Computed values

MACE-MPA-0 (machine-learned potential) predicts that Au3Co3PdZn (space group P4mm, #99) has a formation energy from the elements of 0.10 eV atom⁻¹.
PBE+D3(BJ) predicts that Ge2N2O (space group Cmc2_1, #36) has a formation energy from the elements of -0.48 eV atom⁻¹.
PBEsol predicts that AlPN2 (space group Pmma) (remark: doubtful: it includes the strain energy of another functional's geometry) has a formation energy from the elements of -0.21 eV atom⁻¹.
PBE+U predicts that GdK3O3 (space group C2/m, #12) has a formation energy from the elements of -2.20 eV atom⁻¹.
SevenNet-0 (machine-learned potential) predicts that AlInN4Sc2 (space group P4/mmm, #123) has a formation energy from the elements of -1.13 eV atom⁻¹.
PBE gives Cd6PbS7 (space group R3m, #160) a formation energy from the elements of -0.58 eV atom⁻¹.
PET-MAD-S 1.6 (machine-learned potential) gives AlCl6InNa2 (space group P4/mmm, #123) a formation energy from the elements of -1.42 eV atom⁻¹.
MACE-MPA-0 (machine-learned potential) gives NaBiHf2O6 (space group R3) a formation energy from the elements of -2.85 eV atom⁻¹.
PBEsol predicts that CGe3Pb4 (space group Amm2, #38) has a formation energy from the elements of 0.68 eV atom⁻¹.
PBE+U gives AgMnMoO4 (space group Imma, #74) a formation energy from the elements of -1.63 eV atom⁻¹.
PBEsol predicts that BaO6SrZr2 (space group I-42m, #121) has a formation energy from the elements of -3.38 eV atom⁻¹.
TPSS gives an isolated sheet of AsBiS3 (remark: doubtful: it includes the strain energy of another functional's geometry) a formation energy from the elements of -0.21 eV atom⁻¹.
PBE+D3(BJ) predicts that N2SiZn (space group P-6m2, #187) has a formation energy from the elements of 0.35 eV atom⁻¹.
PBE predicts that InSSeTl (space group R3m, #160) has a formation energy from the elements of -0.58 eV atom⁻¹.
PBE+U predicts that BiCa3CoO6 (space group R-3c, #167) has a formation energy from the elements of -2.44 eV atom⁻¹.
MACE-MPA-0 (machine-learned potential) gives CdPbSeTe (space group R3m, #160) a formation energy from the elements of -0.44 eV atom⁻¹.